First-principles data

Bi$_2$OSeCl$_2$ in Cm | optPBE-vdW | calculated bandgap 1.85 eV
Rh3Pd in I4/mmm | r²SCAN | ρ$_{0λ}$ within the basal plane 4.220 10⁻¹⁶ Ω m² | out-of-plane (c-axis) ρλ product 5.957 10⁻¹⁶ Ω m²
In$_4$TeN$_3$ in Pm-3m | MS-B86bl | atomic volume 17.9 Å3/atom
CoIr3Sb4Te4 in R3, +2.4% biaxial strain in the (0001) plane | r²SCAN (remark: without LO-TO splitting) | maximum zone-center phonon frequency (no LO-TO splitting) 221 cm-1